Calculated properties

## amorphous In-Zn-O with In:Zn = 5:1, In atom (bonded to 4 O at 2.03 to 2.16 Å), pristine structure from quench run 4
DFT (r2SCAN) results
remark: such values missed their lab check, which had only other elements; a learned potential made the glass
quadrupole coupling C_Q of ¹¹⁵In: 265 MHz
field-gradient asymmetry η: 0.39

## reaction HCOOH* → HCO* + OH* on Ir(211) precovered with 1.6 (MeCp) per nm², A = 1.82 nm²
harmonic transition-state theory on rev-vdW-DF2 results
remark: this method missed its lab check on clean surfaces' barriers
log10 of the forward rate constant in s⁻¹ (200 °C): 7.3
log10 of the forward rate constant in s⁻¹ (300 °C): 8.0
log10 of the forward rate constant in s⁻¹ (400 °C): 8.6
log10 of the backward rate constant in s⁻¹ (300 °C, per site at unit coverages): 0.5

## 2 F at a regular As–As bond near the interface of Al2O3 on In0.5Ga0.5As(001) with an As-terminated surface, 1.2 Å inside In0.5Ga0.5As from interface 2, where its bottom As-terminated (001) surface meets Al2O3
DFT (r2SCAN) results
remark: one site in one model; the passivant doesn't stay bonded at the defect; includes a wider rearrangement of the stack; the same calculation in HSE06 missed its lab check
transition level above valence band of In0.5Ga0.5As (-1/-2): 0.15 eV

## wolfram [No. 223], Mn solute
PBEsol on r²SCAN geometries results
remark: the same calculation in r2SCAN missed its lab check
equilibrium activation energy of diffusion as an interstitial, from its most stable site: 5.42 eV

## O vacancy in amorphous In2O3 (in cells of 150 atoms), 11-site average, 3 In around the O site, Fermi level at the CBM, chemical potential from ½O2
hybrid DFT (HSE06) results
remark: a learned potential made the glass; not checked against measurements
formation energy (charge +2): 1.27 eV

## amorphous HfO2 with 6.7 F per nm², N atom (bonded to 2 C and Si, and to Hf of the surface; one of 2 alike) of intact adsorbed SiMe2(NMe2)2, coverage 0.84 per nm²
PBEsol ΔSCF on r²SCAN+rVV10 geometries results
remark: not checked against measurements; one small patch, and a learned potential made the glass; the surface is metastable, as it has a lower form
core-level N 1s binding-energy shift (relative to N bonded to 2 C and Si in gaseous SiMe2(NMe2)2): 1.51 eV

## baddeleyite (zirconium oxide), substitutional Mg impurity at the Zr site adjacent to a substitutional Si impurity at the Zr site, charge -2, C1 symmetry, local vibrational mode: the highest of 3
DFT (r2SCAN) results
remark: the structure may be metastable in r2SCAN
share of the mode's kinetic energy (on an O 1.64 Å from the defect's Si): 0.47
share of the mode's kinetic energy (on the defect's Si): 0.36
share of the mode's kinetic energy (on an O 1.65 Å from the defect's Si): 0.12

## Zr [P63/mmc], dissolved Na
DFT (r2SCAN) results
remark: this method missed its lab check on differences between solutes
equilibrium activation energy of diffusion by vacancies, from its most stable site: 2.85 eV